Simulation summary

Task: estimate the rSCAN result for wurtzite SiGe.
Answer: volume 21.4 Å³/atom

Task: estimate the SevenNet-0 (machine-learned potential) result for Ba3GaPO7 (P63mc).
Answer: volume 18.7 Å³/atom